DFT results

With HSE06, we obtain for a complex of Ge at the Al position and Zn at the Al position in wurtzite aluminum nitride (space group P63mc) (ground-state structure at each charge state q) (remark: not checked against measurements) a minimum principal component of the elastic dipole tensor, charge state +1, Fermi level at the valence band maximum (positive for expansion) of 3.9 eV, a P_2 (principal elastic dipole components ordered P_1 ≤ P_2 ≤ P_3, positive = expansive), q = +1, E_F = E_VBM of 4.3 eV and an elastic dipole tensor, max. principal value (q = +1, E_F at VBM, > 0 for expansion) of 9.4 eV.

With r2SCAN+rVV10, we obtain for polar orthorhombic (Pca21) ZrO2 with uncompensated vacancies on 3.12% of the O sites ((111) film at 0% biaxial strain, Zr32O62 cell, uniform polarization reversal with oxygen crossing the cation planes, through Pbcm) an average anion displacement relative to the cations of 0.693 angstrom and an effective charge of an anion over its travel of -2.02 e.